DFT results

compound  space group  case  functional  remark  formation energy E_f [eV]
tetragonal RbNaSe  P4/nmm  neutral Se self-interstitial (Se_i), 24-atom supercell, elemental reference states  WC  doubtful: it includes the strain energy of another functional's geometry  0.66
hexagonal Ni6InSb  P-6m2  neutral Sb-on-Ni antisite defect (Sb_Ni) (site 1 of 2), 24-atom supercell, elemental reference states  HSE06  doubtful: it includes the strain energy of another functional's geometry  0.97
trigonal TaMoCN  P3m1  neutral vacancy on the Mo sublattice (V_Mo) (site 2 of 2), 32-atom supercell, elemental reference states  PET-OMAD-S (machine-learned potential)  -  3.46
orthorhombic Li3RhH4  Cmcm  neutral Li self-interstitial (Li_i), 48-atom supercell, elemental reference states  r²SCAN  -  -0.08
tetragonal Ta4WCr  P4/mmm  neutral W-on-Cr antisite defect (W_Cr), 24-atom supercell, elemental reference states  r2SCAN-L  doubtful: it includes the strain energy of another functional's geometry  -0.10
orthorhombic Ca2MnWN4  Pmn21  neutral Mn-on-Ca antisite defect (Mn_Ca), 32-atom supercell, elemental reference states  r2SCAN+rVV10  doubtful: it includes the strain energy of another functional's geometry  2.13
Ti5Pt3  P63/mcm  neutral Ti vacancy (15-fold site), 32-atom cell, Ti-rich  PET-OMAD-S (machine-learned potential)  -  3.04
monoclinic Zn6SSe2Te3  Cm  neutral S-on-Te antisite defect (S_Te) (site 2 of 3), 24-atom supercell, elemental reference states  MACE-MPA-0 (machine-learned potential)  -  -0.51